Calculated properties

linear response in PBEsol gives GaRhLi2 in F-43m, No. 216 an electron-phonon coupling constant of 0.29.
linear response in PBEsol predicts that LiZn6Al in Fm-3m has an electron-phonon coupling constant of 0.49.
linear response in PBEsol gives A15 PtMo3 an electron-phonon coupling constant of 1.02.
linear response in PBEsol predicts that Pb2InTl in P4/mmm, No. 123 has an electron-phonon coupling constant of 1.12.
linear response in PBEsol gives Tc2AlSi2 in I4/mmm an electron-phonon coupling constant of 0.71.
linear response in PBEsol gives ZrMg2Li in P-6m2, No. 187 an electron-phonon coupling constant of 0.59.
linear response in PBEsol predicts that Pb3Sb2 in R-3m has an electron-phonon coupling constant of 0.70.
linear response in PBEsol predicts that LaLi2Sb in Fm-3m, No. 225 has an electron-phonon coupling constant of 0.45.
linear response in PBEsol predicts that RhBaSb2 in Cmcm, No. 63 has an electron-phonon coupling constant of 0.43.
linear response in PBEsol gives SnIn3Tl2Ba5 in P-6m2, No. 187 an electron-phonon coupling constant of 0.47.
linear response in r2SCAN predicts that Tc7MoZr2Sc2 in R3m, No. 160 has an electron-phonon coupling constant of 1.19.
linear response in r2SCAN gives Ir2GeSi in Pmc2_1, No. 26 an electron-phonon coupling constant of 2.03.
linear response in PBEsol gives Au5Ag in P4/mmm, No. 123 an electron-phonon coupling constant of 0.16.
linear response in PBEsol predicts that TcCoAlSi in F-43m has an electron-phonon coupling constant of 0.26.
linear response in PBEsol gives niobium monohydride in Cccm, No. 66 an electron-phonon coupling constant of 0.31.
linear response in r2SCAN predicts that Ti4ON3 in R-3m, No. 166 has an electron-phonon coupling constant of 0.95.